ordered Ba₀.₅Sr₀.₅TiO₃ (Fm-3m, no. 225)
functional: MACE-MPA-0 (machine-learned potential)
remark: doubtful: the cell and its end members may not have kept one structure
SrTiO₃–BaTiO₃ mixing energy (I4/mcm endmembers as reference): 6.663 meV per atom